r2SCAN gives an O atom (neighbours Ga at 1.87 Å (which has 4 O), Zn at 2.13 Å (4 O), In at 2.27 Å (5 O), In at 2.53 Å (4 O); 1.94 Å from the defect) at an O vacancy (charge +1; the missing O was bonded to 2 In and 1 Zn; nearest metals In at 2.0 Å, In at 2.1 Å, Zn at 2.1 Å, Ga at 2.9 Å and Zn at 3.4 Å) in a-InGaZnO4 cooled at a rate of 3 × 10¹² K/s (remark: not checked against measurements; a learned potential made the glass; this form is never the stable one in HSE06) an A_iso(¹⁷O) of -73.1 MHz, a smallest-magnitude principal value of the ¹⁷O hyperfine tensor of -66.9 MHz, a principal ¹⁷O hyperfine coupling constant of intermediate magnitude of -67.2 MHz and a largest-magnitude principal value of the ¹⁷O hyperfine tensor of -85.1 MHz.
ωB97M-V//r2SCAN+rVV10 predicts that MoO2Cl2 adsorbed on a full inhibitor layer of acetic acid (bound by AcOH + OH* → C2H3O2* + H2O; 0.7 per nm²) on model SiOCH: methylated a-SiO2, 2.8 Si-CH3 nm⁻², 1.4 OH nm⁻² (1.45 nm² supercell) (remark: not checked against measurements; one patch of a glass that a learned potential made; the slab may have a lower form) has a molecular adsorption energy (negative if bound) of -0.60 eV.